Computed values

| formula | system | method | remark | result |
|---|---|---|---|---|
| bare (110) face of tungsten | reaction C4H12NSi* → CH3* + C3H9NSi* at a full inhibitor layer of bis(dimethylamino)dimethylsilane (bound by SiMe2(NMe2)2 → SiC4H12N* + C2H6N*; 1.3 per nm²), in-plane cell area 1.48 nm² | transition-state theory on r2SCAN+rVV10 | this method missed its lab check on layers' densities and losses; faster ways of decomposing weren't searched; the product can fall back, so it assumes a further step that takes 1 s; the products may lie far above their lowest places; with estimated vibrations | log10 of the site-normalized net reaction rate in s⁻¹ at 150 °C, with competing channels neglected -5.6; log10 of the site-normalized net reaction rate in s⁻¹ at 250 °C, with competing channels neglected -4.7; log10 of the site-normalized net reaction rate in s⁻¹ at 350 °C, with competing channels neglected -4.0; log10 of the site-normalized net reaction rate in s⁻¹ at 450 °C, with competing channels neglected -3.5 |
| amorphous SiO2 with 4.1 OH per nm² | reaction C2F3O2* + H2O → CF3COOH + OH* at a full inhibitor layer of CF3COOH (bound by CF3COOH + OH* → C2O2F3* + H2O; 3.4 per nm²), 1.45 nm² cell, gas at 10 Pa | transition-state theory on rev-vdW-DF2//r2SCAN+rVV10 | r2SCAN+rVV10 missed its lab check on layers' densities and losses; an unconfirmed saddle; one patch of a glass that a learned potential made; the loss may only thin the layer; the slab has a lower form; with estimated vibrations | log10 of the site-normalized net reaction rate in s⁻¹ at 150 °C, with competing channels neglected -0.5; log10 of the site-normalized net reaction rate in s⁻¹ at 250 °C, with competing channels neglected 0.2; log10 of the site-normalized net reaction rate in s⁻¹ at 350 °C, with competing channels neglected 0.7; log10 of the site-normalized net reaction rate in s⁻¹ at 450 °C, with competing channels neglected 1.1 |
| adsorbate-free amorphous HfO2 | reaction [C4H9S]* + Hf(NMe2)4 → NMe2* + [C4H9S]Hf(NMe2)3 (Hf(NMe2)4 = tetrakis(dimethylamido)hafnium) at a full inhibitor layer of butanethiol (bound by BuSH → C4H9S* + H*; 0.8 per nm²), in-plane cell area 1.19 nm², pressure of the gas 10 Pa | transition-state theory on HSE06-D3(BJ)//r2SCAN+rVV10 | not checked against measurements; in the adsorbed product the ligand only bridges to the surface; no saddle was found; one patch of a glass that a learned potential made; the products lie above the transition state; with estimated vibrations | log10 of the site-normalized net reaction rate in s⁻¹ at 150 °C, with competing channels neglected -20.1; log10 of the site-normalized net reaction rate in s⁻¹ at 250 °C, with competing channels neglected -12.0; log10 of the site-normalized net reaction rate in s⁻¹ at 350 °C, with competing channels neglected -6.5 |
| TiN (100), bare | reaction [C2H6N]* + Ru(cymene)(chd) → [C2H6N]Ru(cymene)* + chd (Ru(cymene)(chd) = (1,3-cyclohexadiene)(p-cymene)ruthenium) at a full inhibitor layer of bis(dimethylamino)dimethylsilane (bound by SiMe2(NMe2)2 → SiC4H12N* + C2H6N*; 1.1 per nm²), in-plane cell area 1.78 nm², pressure of the gas 10 Pa | transition-state theory on r2SCAN+rVV10 | not checked against measurements; a spectator ligand has slipped on or left its metal; from a constrained structure, not a true saddle; with estimated vibrations | log10 of the site-normalized net reaction rate in s⁻¹ at 150 °C, with competing channels neglected -27.2; log10 of the site-normalized net reaction rate in s⁻¹ at 250 °C, with competing channels neglected -22.5; log10 of the site-normalized net reaction rate in s⁻¹ at 350 °C, with competing channels neglected -19.2 |
| bare (111) face of copper | reaction [C5H9O2]* + Ru(tmm)(CO)3 → [C5H9O2]Ru(tmm)(CO)2* + CO (Ru(tmm)(CO)3 = tricarbonyl(trimethylenemethane)ruthenium) at a full inhibitor layer of pivalic acid (bound by tBuCOOH → C5H9O2* + ½ H2; 3.4 per nm²), in-plane cell area 1.48 nm², pressure of the gas 10 Pa | transition-state theory on rev-vdW-DF2//r2SCAN+rVV10 | not checked against measurements; a higher saddle may lie on the way; an unconfirmed saddle; with estimated vibrations | log10 of the site-normalized net reaction rate in s⁻¹ at 150 °C, with competing channels neglected -32.4; log10 of the site-normalized net reaction rate in s⁻¹ at 250 °C, with competing channels neglected -26.4; log10 of the site-normalized net reaction rate in s⁻¹ at 350 °C, with competing channels neglected -22.3 |
| bare (0001) face of ruthenium | reaction [C6H17N2Si]* + Ru(acac)2(CO)2 → [C6H17N2Si]Ru(acac)2(CO)* + CO (Ru(acac)2(CO)2 = bis(acetylacetonato)dicarbonylruthenium) at a full inhibitor layer of bis(dimethylamino)dimethylsilane (bound by SiMe2(NMe2)2 → SiC6H17N2* + ½ H2; 1.9 per nm²), in-plane cell area 1.57 nm², pressure of the gas 10 Pa | transition-state theory on r2SCAN+rVV10 | not checked against measurements; from a constrained structure, not a true saddle; with estimated vibrations | log10 of the site-normalized net reaction rate in s⁻¹ at 150 °C, with competing channels neglected -18.1; log10 of the site-normalized net reaction rate in s⁻¹ at 250 °C, with competing channels neglected -15.3; log10 of the site-normalized net reaction rate in s⁻¹ at 350 °C, with competing channels neglected -13.4 |